According to PBEsol on r2SCAN geometries, Hg substituting for Zn at the I2 intrinsic stacking fault on (0001) in zinc monoxide in P6_3mc (charge state 0) (remark: not checked against measurements) has a segregation energy (on the site nearest the fault plane, negative if bound) of -0.053 eV.